| Formula | System | Functional | Remark | O–H bond length [Å] | O–Si bond length [Å] | Surface–adsorbate O–Ge bond length [Å] | H···A contact length of the donated hydrogen bond (A = O) [Å] |
|---|---|---|---|---|---|---|---|
| α-cristobalite SiO$_{2}$(101) with 4.9 Q³ silanols/nm² | surface O atom (bonded to H and Si, and to Ge of the adsorbate; donating an H bond to O; 0.3 Å below the adsorbate-free surface's top heavy atom) beside intact adsorbed GeH2, θ = 0.61 nm⁻² | r2SCAN+rVV10 | at best metastable, as a reacted form is lower | 0.97 | 1.67 | 2.15 | 2.22 |